Q: What does PBEsol give for Ca4AuIn3 (No. 229)?
A: The total magnetic moment per atom is 0.00 Bohr magnetons per atom.

Q: What does r2SCAN give for barium zirconium oxide (BaZrO3) (No. 140)?
A: The total magnetic moment per atom is 0.00 Bohr magnetons per atom.

Q: What does r2SCAN give for CaSc2O4 (Fd-3m)?
A: The calculated min. direct gap is 4.55 eV.

Q: What does r2SCAN+rVV10 give for Be2P2S6 (No. 2)?
A: The calculated E_gap is 2.23 eV.

Task: estimate the r2SCAN, Reuss's bound at 300 K result for Tm6Zn23 (Fm-3m).
Answer: bulk modulus in the Reuss approximation at T = 300 K from the r2SCAN meta-GGA 83.5 GPa

Task: estimate the PBEsol result for KAgSb (No. 194).
Answer: volumetric mass density 4.67 g/cm³ and electronic DOS g(E_F) 1.03 per eV per atom

Q: What does PET-OMAD, anharmonic (SCPH), static frequency at 300 K (on a structure that the potential relaxed and DFT didn't) give for LiCaI3 (R3c) (temperature: 300)?
A: The static SCPH frequency of the lowest zone-center optical mode at 300 K using an MLIP is 36 cm⁻¹.

Q: What does self-consistent phonons (a learned potential corrected by r2SCAN, on DFT's structure as the potential relaxed it when warm) give for skutterudite Sn3Ir2Se3 (temperature: 300)?
A: The SCPH lowest static phonon frequency of the superlattice at 300 K with an interatomic potential corrected to the r2SCAN level is 41 cm⁻¹, the SCPH static frequency of the lowest cell-doubling phonon at 300 K with an r2SCAN-corrected MLIP is 41 cm⁻¹, the static SCPH frequency of the lowest zone-center optical mode at 300 K using an r2SCAN-corrected MLIP is 57 cm⁻¹, the anharmonicity score σ^A at 300 K from SCPH using an r2SCAN-corrected MLIP is 0.16, the mean atomic volume at 300 K by SCPH with an r²SCAN-corrected machine-learned force field is 23.11 Å^3/atom and the vibrational free energy at 300 K from SCPH with an r2SCAN-corrected potential is -26.8 meV/atom.